{"compound": "lithium indium oxide", "space_group": "I4̄2d", "method": "MACE-MPA-0 (machine-learned potential)", "bulk modulus [GPa]": 61}
{"compound": "Cd₄MgO₅", "space_group": "I4̄", "method": "MACE-MPA-0 (machine-learned potential)", "bulk modulus [GPa]": 96}
{"compound": "Al₂Zn₃", "space_group": "I4/mmm", "method": "PET-OMAD-S (machine-learned potential)", "bulk modulus [GPa]": 83}
{"compound": "GaAl3AsSb3", "space_group": "R3m", "method": "PET-OMat-S+D3(BJ) (machine-learned potential)", "bulk modulus [GPa]": 57}
{"compound": "Al₉WTi₂", "space_group": "Fmmm", "method": "EAM (force field)", "remark": "doubtful: it relaxed to a cell whose proportions differ from the given one's by over 8%", "bulk modulus [GPa]": 77}
{"compound": "Pt₂Sn₂S₄Te₃Se", "space_group": "Cm", "method": "rVV10", "bulk modulus [GPa]": 37}
{"compound": "AuNbTiHf", "space_group": "P4mm", "method": "PET-OMat-S (machine-learned potential)", "bulk modulus [GPa]": 135}
{"compound": "GaTa₂C", "space_group": "R3m", "method": "GGA-PBEsol", "bulk modulus [GPa]": 213}
{"compound": "Ta4Pd", "space_group": "Fmmm", "method": "EAM (force field)", "remark": "doubtful: it relaxed to a cell whose proportions differ from the given one's by over 8%", "bulk modulus [GPa]": 179}
{"compound": "Sr2AuIn3", "space_group": "Cm", "method": "GGA-PBEsol", "bulk modulus [GPa]": 48}
{"compound": "InAu₂Ag", "space_group": "P4/mmm", "method": "GGA-PBEsol", "bulk modulus [GPa]": 126}
{"compound": "V₂NAs", "space_group": "P6₃/mmc", "method": "PET-OMAD-S (machine-learned potential)", "bulk modulus [GPa]": 200}
{"compound": "SnGaMn", "space_group": "I4mm", "method": "GGA-PBEsol", "remark": "not the ground state", "bulk modulus [GPa]": 80}
{"compound": "Al₃In₃NP₅", "space_group": "P3m1", "method": "N12", "bulk modulus [GPa]": 86}
{"compound": "Ir₄Fe", "space_group": "I4/m", "method": "PET-OMat-S (machine-learned potential)", "remark": "not the ground state", "bulk modulus [GPa]": 231}
{"compound": "SnLa₂Se", "space_group": "P4/mmm", "method": "GGA-PBEsol", "bulk modulus [GPa]": 60}
{"compound": "SnInCu₄", "space_group": "F4̄3m", "method": "PET-MAD-S 1.6 (machine-learned potential)", "bulk modulus [GPa]": 96}
{"compound": "SnGe₄S₂Se₃", "space_group": "R3m", "method": "PET-OMat-S (machine-learned potential)", "bulk modulus [GPa]": 34}
{"compound": "InAlPBi", "space_group": "P222₁", "method": "GGA-PBEsol", "bulk modulus [GPa]": 53}
{"compound": "AlIn₆As₇", "space_group": "I4̄m2", "method": "GGA-PBEsol", "bulk modulus [GPa]": 58}
{"compound": "YIn₃Sb₂S₆", "space_group": "Cm", "method": "GGA-PBEsol", "bulk modulus [GPa]": 33}
{"compound": "AgCuTi", "space_group": "I4mm", "method": "PET-OMat-S (machine-learned potential)", "bulk modulus [GPa]": 121}
{"compound": "Ga₃AgBa", "space_group": "I4mm", "method": "GGA-PBEsol", "bulk modulus [GPa]": 57}
{"compound": "Zr₂N₂O", "space_group": "I4/mmm", "method": "PET-MAD-S 1.6 (machine-learned potential)", "bulk modulus [GPa]": 142}
{"compound": "NiFeTiSi₂", "space_group": "I4̄m2", "method": "MACE-MPA-0 (machine-learned potential)", "bulk modulus [GPa]": 180}
{"compound": "KCsC₈N₆", "space_group": "Cm", "method": "PET-MAD-S 1.6 (machine-learned potential)", "bulk modulus [GPa]": 11}
{"compound": "SrBa₃Si₈", "space_group": "R32", "method": "GGA-PBEsol", "bulk modulus [GPa]": 59}
{"compound": "ScAlIn", "space_group": "F-43m", "method": "HSE06 hybrid DFT", "bulk modulus [GPa]": 65}
{"compound": "Sn₃Ni₂", "space_group": "P6₃/mmc", "method": "r2SCAN meta-GGA", "bulk modulus [GPa]": 107}
{"compound": "YMgNO", "space_group": "Pmc2₁", "method": "SevenNet-0 (machine-learned potential)", "bulk modulus [GPa]": 114}
{"compound": "PtIrNb₆", "space_group": "Pm3̄", "method": "HSE06 hybrid DFT", "bulk modulus [GPa]": 235}
{"compound": "Ti₃C₂V", "space_group": "P6₃/mmc", "method": "SevenNet-0 (machine-learned potential)", "bulk modulus [GPa]": 134}